Simulation summary

MgRhIn2 [Cmcm], (001) surface, 8.4 Å film | r2SCAN meta-GGA | mean nearest-neighbour distance: 2.697 Å | slab thickness d between the centres of the outermost atoms: 7.266 Å | minimum distance between any two atoms: 2.621 Å
(110) C5 Ta3 V2 surface [I4/mmm], 4.3 Å thick film | r2SCAN meta-GGA | mean nearest-neighbour distance: 2.073 Å | slab thickness d between the centres of the outermost atoms: 2.212 Å | minimum distance between any two atoms: 2.022 Å
(100) Au1 La2 Ni2 surface [Cmmm], 7.8 Å thick film | r2SCAN meta-GGA | mean nearest-neighbour distance: 2.587 Å | slab thickness d between the centres of the outermost atoms: 5.811 Å | minimum distance between any two atoms: 2.366 Å
(110) O1 Sc2 surface [I4$_1$/amd], 10.8 Å thick film | r2SCAN meta-GGA | mean nearest-neighbour distance: 2.139 Å | slab thickness d between the centres of the outermost atoms: 9.322 Å | minimum distance between any two atoms: 2.072 Å
(100) Na2 O4 P1 Tl1 surface [I$\bar{4}$2m], 5.6 Å thick film | HSE06 hybrid DFT | mean nearest-neighbour distance: 1.864 Å | slab thickness d between the centres of the outermost atoms: 4.683 Å | minimum distance between any two atoms: 1.528 Å
(11$\bar{2}$0) As3 Cd2 K1 Mg2 surface [R$\bar{3}$m], 11.0 Å thick film | HSE06 hybrid DFT | mean nearest-neighbour distance: 2.713 Å | slab thickness d between the centres of the outermost atoms: 9.626 Å | minimum distance between any two atoms: 2.537 Å
(100) Au3 K1 Sn3 surface [Pmmn], 9.3 Å thick film | r2SCAN meta-GGA | mean nearest-neighbour distance: 2.856 Å | slab thickness d between the centres of the outermost atoms: 7.650 Å | minimum distance between any two atoms: 2.717 Å
(001) Fe2 Ni1 Se4 surface [C2/m], 15.6 Å thick film | GGA-PBEsol | mean nearest-neighbour distance: 2.326 Å | slab thickness d between the centres of the outermost atoms: 15.15 Å | minimum distance between any two atoms: 2.217 Å
(11$\bar{2}$0) Co1 Ir1 La1 O6 surface [P312], 10.1 Å thick film | r2SCAN meta-GGA (remark: doubtful) | mean nearest-neighbour distance: 1.902 Å | slab thickness d between the centres of the outermost atoms: 9.428 Å | minimum distance between any two atoms: 1.669 Å
(100) Co2 Nb2 Rh1 surface [P4/mbm], 13.5 Å thick film | r2SCAN meta-GGA | mean nearest-neighbour distance: 2.466 Å | slab thickness d between the centres of the outermost atoms: 12.04 Å | minimum distance between any two atoms: 2.382 Å
CdGeN2 [Pna21], (010) surface, 6.9 Å film | HSE06 hybrid DFT | mean nearest-neighbour distance: 1.895 Å | slab thickness d between the centres of the outermost atoms: 5.790 Å | minimum distance between any two atoms: 1.758 Å
CaYCu2Ga4 [Amm2], (110) surface, 8.9 Å film | r2SCAN meta-GGA | mean nearest-neighbour distance: 2.551 Å | slab thickness d between the centres of the outermost atoms: 8.056 Å | minimum distance between any two atoms: 2.405 Å
(110) Ir1 Mo1 surface [P4/mmm], 5.8 Å thick film | r2SCAN meta-GGA | mean nearest-neighbour distance: 2.694 Å | slab thickness d between the centres of the outermost atoms: 3.808 Å | minimum distance between any two atoms: 2.679 Å
(010) Mg1 O3 V1 surface [Cmcm], 20.3 Å thick film | HSE06 hybrid DFT | mean nearest-neighbour distance: 1.812 Å | slab thickness d between the centres of the outermost atoms: 19.75 Å | minimum distance between any two atoms: 1.576 Å
alpha-Nb$_3$Br$_8$, sheet, 1-layer slab | r2SCAN+D3(BJ) | mean nearest-neighbour distance: 2.629 Å | vertical distance between the top and bottom atoms: 3.752 Å | lattice parameter a: 7.092 Å
Sc7 Y3, (100) film, ~8 Å thick ({110} of the parent cubic lattice), outermost Sc replaced by Zr | GGA-PBEsol | mean nearest-neighbour distance: 3.144 Å | vertical distance between the top and bottom atoms: 6.654 Å | nearest-neighbour distance from a substitution site to the rest of the slab: 2.987 Å